Crystal, Symmetry, System, Method, Strain energy [meV/atom], Shearing stress (τ) [GPa]
rock-salt PbSe, Fm-3m, +1.8% shear strain between [001] and [110], PET-OMat-S (machine-learned potential), 0.387, 0.230